Simulation summary

DFT (PBEsol) predicts that orthorhombic CdMgSeS in I2_12_12_1, no. 24 (1 + 1 superlattice) has an average distance between S and its 4 nearest neighbours of 2.501 Å.